Computed values

orthorhombic Co₄Al₃Ge(001) surface in Pmmm, CoGe-terminated, with Co beneath
functional: DFT-r2SCAN
work function φ: 4.63 eV

tetragonal Ag₂GaAlSe₄ in I4̄, selenium vacancy (V_Se)
functional: DD-RSH-CAM
charge-state transition level (2+/0) referenced to the VBM: 1.01 eV
charge-state transition level (2+/0) under the CBM: 1.40 eV
charge-state transition level (0/−) referenced to the VBM: 1.90 eV
charge-state transition level (0/−) under the CBM: 0.51 eV
charge-state transition level (−/2−) referenced to the VBM: 2.41 eV
charge-state transition level (−/2−) under the CBM: 0.00 eV

zinc-blende gallium(III) arsenide, lithium in an interstitial position adjacent to zinc at the gallium position (Liᵢ–Zn_Ga)
functional: DFT-HSE06
Eb (positive = bound) for (Zn_Ga–Liᵢ)[0] formed from Zn_Ga[−] + Liᵢ[+]: 0.37 eV

monoclinic MgBe₂Se₃ in Cc, neutral beryllium vacancy (V_Be), site 4a at 0.5 0.24 0.99, Be-rich
functional: DFT-r2SCAN
defect formation energy: 3.89 eV

BPS4 in I222, Ge on B's site
functional: r2SCAN+rVV10 with HSE06 band edges
zero-phonon line energy E_ZPL for capture of a hole by the defect with charge 0: 1.67 eV
Franck–Condon shift for hole capture at charge 0: 0.43 eV
mean energy of the phonons coupled to hole capture by a centre of charge 0: 41 meV
lower-bound estimate of the Huang–Rhys parameter S for hole trapping in charge state 0: 10.4
classical energy barrier for hole capture by multiphonon emission at charge 0: 0.91 eV
peak emission energy Eem for hole capture at charge 0 (if radiative): 1.25 eV

NiₓFe₁₋ₓTiO₃ (x = 0.75) in R3̄, randomly mixed alloy
functional: r2SCAN+U
site-averaged size of the atomic-sphere spin moment on iron: 3.40 Bohr magnetons
site-averaged size of the atomic-sphere spin moment on nickel: 1.69 Bohr magnetons
site-averaged size of the atomic-sphere spin moment on oxygen: 0.05 Bohr magnetons

orthorhombic Sr₂Cu₂O₅(010) surface in Pbam, O-terminated, with Sr beneath
functional: DFT-r2SCAN
mean in-plane tensile surface stress: -0.7 N/m

monoclinic Mg₂Si₂AsP₃ in C2, niobium at the silicon position (Nb_Si)
functional: r2SCAN with HSE06 band edges
photoluminescence linewidth at 300 K for recombination of a conduction-band electron with the defect in charge state +1: 0.21 eV

NiV2O6 in C2/c, (11-1) surface, ending in O over V
functional: r2SCAN+U
local magnetic moment of the topmost Ni atoms: 1.63 Bohr magnetons

orthorhombic ordered BaSe₀.₈S₀.₂ in Immm, barium vacancy (V_Ba), site 2a at 0 0 0
functional: r2SCAN+rVV10 with HSE06 band edges
remark: further charges may be stable
unpaired-spin count for q = +4: 0.00
unpaired-spin count for q = +2: 0.00
unpaired-spin count for q = -1: 1
unpaired-spin count for q = -2: 0.00

K2NiF4-type Ca2SiO4 in I4/mmm, Si vacancy
functional: DFT-HSE06
charge-state transition level (0/−) referenced to the VBM: 1.41 eV
charge-state transition level (0/−) under the CBM: 4.72 eV
charge-state transition level (3−/4−) referenced to the VBM: 2.04 eV
charge-state transition level (3−/4−) under the CBM: 4.09 eV

Ga2O3, S migration by the vacancy mechanism, β-phase, on O's site, paired with a vacancy of O, charge 0
functional: RPA+ on HSE06's orbitals
remark: this method missed its lab check
Em along [0 1 0]: 3.56 eV